Hole carriers in potassium nitrate phase IV [Pnma, #62] was studied in r2SCAN + SOC (remark: The holes are so heavy that they may hop rather than move in bands, which the calculation assumes), where its Seebeck coefficient α for a doping density of 1e+18/cm³ at 600 K equals 853 μV/K, its Seebeck coefficient α for a doping density of 1e+19/cm³ at 600 K equals 655 μV/K, its Seebeck coefficient α for a doping density of 1e+20/cm³ at 600 K equals 456 μV/K and its Seebeck coefficient α for a doping density of 1e+21/cm³ at 600 K equals 257 μV/K.
Au3TiTe4 [P-43m] was studied in r2SCAN, where its maximum phonon energy equals 29 meV.
Within r2SCAN, Ca1 O6 Ru1 Zr1 [P-31c, #163] is found to have a Ca c-axis RMS displacement at 298 K of 0.082 Å, a root-mean-square displacement of calcium perpendicular to the c axis at 298 K of 0.097 Å, a Zr c-axis RMS displacement at 298 K of 0.162 Å, a root-mean-square displacement of zirconium perpendicular to the c axis at 298 K of 0.085 Å, a Ru c-axis RMS displacement at 298 K of 0.104 Å and a root-mean-square displacement of ruthenium perpendicular to the c axis at 298 K of 0.072 Å.
YRh2B2C [I4/mmm] was studied in r2SCAN, where its energy below which phonons contribute half of the electrical resistivity at 77 K equals 15 meV.